Formula, Space group, Method, Result
Li3NpAs2, P-3m1, r²SCAN, DOS at EF with SOC 0.08 per eV per atom
RuIr6Cu, P4/mmm, r²SCAN, DOS at EF with SOC 1.01 per eV per atom; spin-orbit-corrected cohesive energy E_coh 6.01 eV/atom
NbFe4Au, F-43m, r²SCAN, DOS at EF with SOC 0.95 per eV per atom
Pd8AlSn2, Immm, r²SCAN, DOS at EF with SOC 0.30 per eV per atom
Sc2CSb, R-3m, r²SCAN, DOS at EF with SOC 0.27 per eV per atom
Ca2Ir2GaSi, P4mm, r²SCAN, DOS at EF with SOC 0.43 per eV per atom
Ca5Au12Al2, C2/m, r²SCAN, DOS at EF with SOC 0.35 per eV per atom
La2Pd4Pt3, Fmmm, r²SCAN, DOS at EF with SOC 0.45 per eV per atom
Sr2Au4InGa3, P-4m2, r²SCAN, DOS at EF with SOC 0.41 per eV per atom
Y2Rh2Sn, C2/c, r²SCAN, DOS at EF with SOC 0.70 per eV per atom
Y2MgAu4In, P4/mmm, r²SCAN, DOS at EF with SOC 0.43 per eV per atom
V4Rh3Ir2, C2/m, r²SCAN, DOS at EF with SOC 0.79 per eV per atom; spin-orbit-corrected cohesive energy E_coh 5.68 eV/atom
Mg2AgSn2, Cmmm, r²SCAN, DOS at EF with SOC 0.41 per eV per atom
K3Sc2PaTe6, C2/m, r2SCAN+rVV10, DOS at EF with SOC 0.63 per eV per atom
CaSnSe2F, P4/nmm, r2SCAN+rVV10, DOS at EF with SOC 0.12 per eV per atom
Ca2NiPtSn4, Amm2, r²SCAN, DOS at EF with SOC 0.32 per eV per atom
La2PdPt3Sn2, P3m1, r²SCAN, DOS at EF with SOC 0.54 per eV per atom
CaAu8Sn3, R3m, r²SCAN, DOS at EF with SOC 0.29 per eV per atom
Ba6PtN, P-31m, r2SCAN+rVV10, DOS at EF with SOC 0.66 per eV per atom
La2Pt3Zn6, P-62m, r²SCAN, DOS at EF with SOC 0.45 per eV per atom; spin-orbit-corrected cohesive energy E_coh 3.59 eV/atom
K2Pd2USe4, C2/m, r2SCAN+rVV10, DOS at EF with SOC 0.33 per eV per atom
Np2N, P-3m1, r²SCAN, DOS at EF with SOC 1.13 per eV per atom
Ca2Au4Zn3Al, P-4m2, r²SCAN, DOS at EF with SOC 0.41 per eV per atom
BaAuZn, P63/mmc, r²SCAN, DOS at EF with SOC 0.72 per eV per atom